Calculated properties

With DFT (r2SCAN), we obtain for LaYMgZn (P4mm) an electrons per atom (filled shells, Zn 3d) of 9.9 and a band centre from the Fermi level (filled shells, Zn 3d) of -7.12 eV.
With r2SCAN+rVV10, we obtain for F<sub>8</sub>GaZn<sub>2</sub> (#2) an electrons per atom (filled shells, Zn 3d) of 9.8, a band centre from the Fermi level (filled shells, Zn 3d) of -3.89 eV, an electrons per atom (filled shells, Ga 4s) of 0.4, a band centre from the Fermi level (filled shells, Ga 4s) of -5.38 eV, an electrons per atom (filled shells, Ga 4p) of 0.5 and a band centre from the Fermi level (filled shells, Ga 4p) of -3.20 eV.